Calculations on the (110) surface of Rh7Sn in Fm-3m with r²SCAN yield a vacuum work function of 4.56 eV.
With r2SCAN+rVV10, we obtain for F24GaV5 in P-1, No. 2 an average volume per atom of 12.1 Å^3/atom.
Calculations on the (116) surface of SmCo2Si2 in I4/mmm (no spin) with r²SCAN yield a vacuum work function of 3.88 eV.
With r²SCAN, we obtain for a neutral Cu vacancy defect (v(Cu)) in Cs20Cu8GeLi2MoNb8Te40 in C2, No. 5 a change in net spin moment caused by a single vacancy of 0.00 μB.
Calculations on Au3Hf4Na5O12 in P-62m, No. 189 with r²SCAN yield a calculated band gap Eg of 2.37 eV.
Calculations on V6N7 in P-6m2 with r²SCAN (remark: the magnetic order is undecided) yield a largest atomic magnetic moment of 0.24 μB, a μ0M of 0.09 T, an abs((N_↑ − N_↓)/(N_↑ + N_↓)) at EF of 68 % and a lowest energy among non-FM spin configurations, referenced to FM of 0.0 meV per magnetic atom.
Calculations on the (001) Cu3O4 surface in C2/c, No. 15 with r2SCAN+U+rVV10 yield a surface energy of 0.46 J/m².
Calculations on bixbyite-type O3V2 with HSE yield a ΔHf of -2.78 eV per atom. Measurements on O3V2 (R-3c) find a formation enthalpy of -290 kcal/mol (298 K).